formula & space group & functional & remark & result \\
\hline
hexagonal Bi$_2$Ge$_3$O$_9$ & #176 & DFT-r2SCAN & - & occupation n_6s per Bi atom 1.7; Bi 6s-band center vs. VBM (occupied states) -7.82 eV; occupation n_6p per Bi atom 1.3; Bi 6p-band center vs. VBM (occupied states) -3.47 eV; occupation n_4s per Ge atom 0.5; Ge 4s-band center vs. VBM (occupied states) -7.56 eV \\
tetragonal TiRhPtZn & #119 & DFT-r2SCAN & - & ρλ along the worst axis 45.3 ×10⁻¹⁶ Ω m² \\
SrCuMnTe3 & Cmcm & r2SCAN+rVV10 & - & nearest-neighbour bond length d(Cu–Te) 2.59 Å; nearest-neighbour bond length d(Mn–Te) 2.85 Å; nearest-neighbour bond length d(Sr–Te) 3.38 Å \\
monoclinic YSn$_3$S$_6$ & #11 & DFT-r2SCAN & metallic, and in good metals electrons carry most of the heat & B/G 2.28; v$_l$ 3.52 km/s; shear wave velocity 1.85 km/s; mean acoustic wave velocity 2.07 km/s; Θ$_D$ 213 K; minimum lattice thermal conductivity κ$_{min}$ 0.48 W/mK \\
tetragonal LaSc$_2$Ag$_2$ & #127 & DFT-r2SCAN & - & ρλ along the worst axis 27.3 ×10⁻¹⁶ Ω m² \\
orthorhombic V$_{12}$Sn$_3$Si & #47 & DFT-r2SCAN & - & formation enthalpy -0.2 eV per atom \\
rhombohedral CuNiFe$_2$Cr$_8$S$_{16}$ & #160 & DFT-r2SCAN & - & spontaneous magnetization 0.31 T \\
monoclinic Ti$_4$IrIn & #12 & DFT-r2SCAN & metallic, and in good metals electrons carry most of the heat & B/G 2.09; v$_l$ 5.40 km/s; shear wave velocity 2.92 km/s; mean acoustic wave velocity 3.26 km/s; Θ$_D$ 379 K; minimum lattice thermal conductivity κ$_{min}$ 0.95 W/mK \\